With PBEsol, we obtain for CuNpTe$_2$ (P2$_1$/c) an energy to lift an f electron into the empty bands, in the Hubbard-I limit of 2.0 eV.